DFT-PBEsol run on a single Sn adatom at a B step (with a triangular microfacet) of Hf(0001) finished: shortest distance to an Hf atom at the bottom of the step = 2.92 Å, Hirshfeld local magnetic moment magnitude at the bottom of the step = 0.00 μB